DFT results

Task: estimate the r²SCAN result for RuIr5B4 (space group C2/m) (remark: metallic, and in good metals electrons carry most of the heat).
Answer: bulk over shear modulus 2.70, longitudinal sound speed 5.44 km/s, transverse sound speed 2.71 km/s, mean sound speed 3.04 km/s, Debye temperature 400 K and minimum lattice thermal conductivity 1.2 W/(m K)

Task: estimate the r²SCAN result for Ca3LaSn12 (space group P4/mmm) (remark: metallic, and in good metals electrons carry most of the heat).
Answer: bulk over shear modulus 1.90, longitudinal sound speed 3.68 km/s, transverse sound speed 2.05 km/s, mean sound speed 2.28 km/s, Debye temperature 227 K and minimum lattice thermal conductivity 0.48 W/(m K)

Task: estimate the r²SCAN result for Ag4Zn3In (space group Immm) (remark: metallic, and in good metals electrons carry most of the heat).
Answer: bulk over shear modulus 4.26, longitudinal sound speed 3.60 km/s, transverse sound speed 1.52 km/s, mean sound speed 1.72 km/s, Debye temperature 200 K and minimum lattice thermal conductivity 0.56 W/(m K)

Q: What does r²SCAN+rVV10 give for NbMo2Se2S4 (space group R3m)?
A: The bulk over shear modulus is 1.63, the longitudinal sound speed is 4.25 km/s, the transverse sound speed is 2.47 km/s, the mean sound speed is 2.74 km/s, the Debye temperature is 304 K and the minimum lattice thermal conductivity is 0.71 W/(m K).

Task: estimate the r²SCAN result for Th3Ge2 (space group P4/mbm) (remark: metallic, and in good metals electrons carry most of the heat).
Answer: bulk over shear modulus 1.84, longitudinal sound speed 3.77 km/s, transverse sound speed 2.11 km/s, mean sound speed 2.35 km/s, Debye temperature 235 K and minimum lattice thermal conductivity 0.50 W/(m K)

Q: What does r²SCAN give for LaAsO3 (space group R3m)?
A: The bulk over shear modulus is 4.17, the longitudinal sound speed is 3.89 km/s, the transverse sound speed is 1.66 km/s, the mean sound speed is 1.87 km/s, the Debye temperature is 205 K and the minimum lattice thermal conductivity is 0.54 W/(m K).

Task: estimate the r²SCAN result for Sr3NbN3 (space group P63/m).
Answer: bulk over shear modulus 3.06, longitudinal sound speed 4.44 km/s, transverse sound speed 2.12 km/s, mean sound speed 2.38 km/s, Debye temperature 257 K and minimum lattice thermal conductivity 0.63 W/(m K)

Q: What does r²SCAN+rVV10 give for C8H10Cl2O2Ru (space group P-1)?
A: The bulk over shear modulus is 1.67, the longitudinal sound speed is 3.60 km/s, the transverse sound speed is 2.08 km/s, the mean sound speed is 2.31 km/s, the Debye temperature is 320 K and the minimum lattice thermal conductivity is 0.93 W/(m K).

Task: estimate the r²SCAN result for Y4SiS3 (space group Pm-3m) (remark: metallic, and in good metals electrons carry most of the heat).
Answer: bulk over shear modulus 1.51, longitudinal sound speed 6.12 km/s, transverse sound speed 3.63 km/s, mean sound speed 4.02 km/s, Debye temperature 426 K and minimum lattice thermal conductivity 0.94 W/(m K)

Q: What does r²SCAN give for Sc2AgAl9 (space group P4/mmm) (remark: metallic, and in good metals electrons carry most of the heat)?
A: The bulk over shear modulus is 1.87, the longitudinal sound speed is 6.65 km/s, the transverse sound speed is 3.71 km/s, the mean sound speed is 4.13 km/s, the Debye temperature is 479 K and the minimum lattice thermal conductivity is 1.2 W/(m K).

Q: What does r²SCAN give for ScZr3Zn8 (space group R3m) (remark: metallic, and in good metals electrons carry most of the heat)?
A: The bulk over shear modulus is 1.57, the longitudinal sound speed is 5.31 km/s, the transverse sound speed is 3.12 km/s, the mean sound speed is 3.46 km/s, the Debye temperature is 404 K and the minimum lattice thermal conductivity is 0.99 W/(m K).

Q: What does r²SCAN give for Y5Cu4Au (space group P4/mmm) (remark: metallic, and in good metals electrons carry most of the heat)?
A: The bulk over shear modulus is 2.11, the longitudinal sound speed is 4.27 km/s, the transverse sound speed is 2.30 km/s, the mean sound speed is 2.56 km/s, the Debye temperature is 276 K and the minimum lattice thermal conductivity is 0.64 W/(m K).

Task: estimate the r²SCAN+rVV10 result for Ba2CuAuSb2 (space group P-6m2).
Answer: bulk over shear modulus 1.64, longitudinal sound speed 3.61 km/s, transverse sound speed 2.09 km/s, mean sound speed 2.32 km/s, Debye temperature 223 K and minimum lattice thermal conductivity 0.45 W/(m K)

Task: estimate the r²SCAN+rVV10 result for cubic KCaCl3.
Answer: bulk over shear modulus 1.98, longitudinal sound speed 4.83 km/s, transverse sound speed 2.65 km/s, mean sound speed 2.96 km/s, Debye temperature 283 K and minimum lattice thermal conductivity 0.58 W/(m K)

Experiment gives CsBr (CsCl structure, Pm-3m) a transverse speed of sound of 1.393 km/s (polycrystal, derived from elastic constants and density, VRH average). Experiment gives CsBr (CsCl type, Pm-3m) a longitudinal speed of sound of 2.491 km/s (single crystal, 286 K, Hill average of single-crystal constants, ultrasonic pulse) and a Debye temperature of 151 K (298 K).
Task: estimate the r²SCAN+rVV10 result for rocksalt CsBr.
Answer: bulk over shear modulus 2.50, longitudinal sound speed 2.38 km/s, transverse sound speed 1.22 km/s, mean sound speed 1.36 km/s, Debye temperature 112 K and minimum lattice thermal conductivity 0.21 W/(m K)

Q: What does r²SCAN give for BaPt2Cd4 (space group P42/mnm) (remark: metallic, and in good metals electrons carry most of the heat)?
A: The bulk over shear modulus is 3.00, the longitudinal sound speed is 3.31 km/s, the transverse sound speed is 1.59 km/s, the mean sound speed is 1.79 km/s, the Debye temperature is 188 K and the minimum lattice thermal conductivity is 0.45 W/(m K).

Task: estimate the r²SCAN result for Cu3InO6 (space group Cmmm).
Answer: bulk over shear modulus 2.51, longitudinal sound speed 6.74 km/s, transverse sound speed 3.44 km/s, mean sound speed 3.85 km/s, Debye temperature 526 K and minimum lattice thermal conductivity 1.6 W/(m K)

Task: estimate the r²SCAN+U result for Ca2FePtO6 (space group C2/m).
Answer: bulk over shear modulus 3.16, longitudinal sound speed 6.30 km/s, transverse sound speed 2.97 km/s, mean sound speed 3.34 km/s, Debye temperature 441 K and minimum lattice thermal conductivity 1.3 W/(m K)

Q: What does r²SCAN give for LiBiHfS4 (space group Imma)?
A: The bulk over shear modulus is 1.95, the longitudinal sound speed is 3.92 km/s, the transverse sound speed is 2.16 km/s, the mean sound speed is 2.41 km/s, the Debye temperature is 250 K and the minimum lattice thermal conductivity is 0.56 W/(m K).

Task: estimate the r²SCAN result for Nb15In (space group Pm-3m) (remark: metallic, and in good metals electrons carry most of the heat).
Answer: bulk over shear modulus 4.82, longitudinal sound speed 5.01 km/s, transverse sound speed 2.02 km/s, mean sound speed 2.29 km/s, Debye temperature 259 K and minimum lattice thermal conductivity 0.73 W/(m K)

Task: estimate the r²SCAN result for Y6WO12 (space group R-3).
Answer: bulk over shear modulus 2.13, longitudinal sound speed 6.56 km/s, transverse sound speed 3.53 km/s, mean sound speed 3.94 km/s, Debye temperature 493 K and minimum lattice thermal conductivity 1.3 W/(m K)

Q: What does r²SCAN give for Ru2SnP (space group Pmmn) (remark: metallic, and in good metals electrons carry most of the heat)?
A: The bulk over shear modulus is 2.41, the longitudinal sound speed is 5.58 km/s, the transverse sound speed is 2.88 km/s, the mean sound speed is 3.23 km/s, the Debye temperature is 381 K and the minimum lattice thermal conductivity is 0.99 W/(m K).

Task: estimate the r²SCAN result for La2O2(O2) (space group Immm).
Answer: bulk over shear modulus 3.48, longitudinal sound speed 4.86 km/s, transverse sound speed 2.22 km/s, mean sound speed 2.50 km/s, Debye temperature 292 K and minimum lattice thermal conductivity 0.80 W/(m K)

Task: estimate the r²SCAN result for Re3Fe2 (space group P4132) (remark: metallic, and in good metals electrons carry most of the heat).
Answer: bulk over shear modulus 4.27, longitudinal sound speed 4.74 km/s, transverse sound speed 2.00 km/s, mean sound speed 2.26 km/s, Debye temperature 285 K and minimum lattice thermal conductivity 0.87 W/(m K)